According to a mean-field microkinetic model on rev-vdW-DF2 (worse than guessing on published processes), thermal ALD of NiSi on Ni/Si-terminated NiSi(111) from Ni(dmap)2, then Si3H8 (doses: 10 Pa for 2 s then 100 Pa for 10 s, with 5 s purges, dmap: 1-dimethylamino-2-propoxide) (remark: this model missed its lab check; the precursor already loosens a ligand as it lands; the model has no sink for the precursor's carbon, so any that stays limits growth; saturation is unsure, as dense layers rebuild the surface; no growth of NiSi, with solid C favoured; that may be false, as this functional puts deposition too far uphill; not yet steady) has a net growth per cycle (GPC) of Ni at 200 °C of 0.0055 atoms/nm² and a net growth per cycle (GPC) of Si at 200 °C of 0.011 atoms/nm². At the a mean-field microkinetic model on optB88-vdW//rev-vdW-DF2 (worse than guessing on published processes) level, thermal ALD of NiSi2 on Si-terminated NiSi2(111) from NiCp(NO), then Si2H6 (doses: 10 Pa for 2 s then 100 Pa for 10 s, with 5 s purges) (remark: this model missed its lab check; growth from the precursor alone may be false; the model has no sink for the precursor's carbon, so any that stays limits growth; saturation is unsure, as dense layers rebuild the surface; no growth of NiSi2, with solid SiO2 favoured; that may be false, as this functional puts deposition too far uphill) shows a net growth per cycle (GPC) of Ni at 300 °C of 0.00 atoms/nm², a net growth per cycle (GPC) of Si at 300 °C of 0.00 atoms/nm², a net growth per cycle (GPC) of Ni at 400 °C of 0.00 atoms/nm² and a net growth per cycle (GPC) of Si at 400 °C of 0.00 atoms/nm². At the a mean-field microkinetic model on rev-vdW-DF2 (worse than guessing on published processes) level, thermal ALD of Ni2Si on the Ni-terminated (100) face of δ-Ni2Si (b axis shortest, c axis longest) with Ni(CO)4 in the first half-cycle and SiH3N(CH3)2 in the second (doses: 10 Pa for 2 s then 100 Pa for 10 s, with 5 s purges) (remark: this model missed its lab check; growth from the precursor alone may be false; the model has no sink for the precursor's carbon, so any that stays limits growth; saturation is unsure, as dense layers rebuild the surface; unlimited, CVD-like growth from an endless supply of gas, off the film's composition, with solid C favoured) shows a net growth per cycle (GPC) of Ni at 100 °C of 620 atoms/nm², a net growth per cycle (GPC) of Si at 100 °C of 1200 atoms/nm², a net growth per cycle (GPC) of Ni at 200 °C of 30000 atoms/nm², a net growth per cycle (GPC) of Si at 200 °C of 60000 atoms/nm², a net growth per cycle (GPC) of Ni at 300 °C of 160000 atoms/nm² and a net growth per cycle (GPC) of Si at 300 °C of 330000 atoms/nm².